First-principles data

H<sub>2</sub>O* dissociation to OH* + H* on CH<sub>2</sub>CHCH<sub>2</sub>/Rh(211) with 2.8 CH<sub>2</sub>CHCH<sub>2</sub> species/nm², lateral cell area: 1.07 nm² by harmonic transition-state theory on RPBE//rev-vdW-DF2 => log10 of the forward rate constant in s⁻¹ (200 °C) 5.8, log10 of the forward rate constant in s⁻¹ (300 °C) 6.9, log10 of the forward rate constant in s⁻¹ (400 °C) 7.8, log10 of the backward rate constant in s⁻¹ (300 °C, per site at unit coverages) 6.9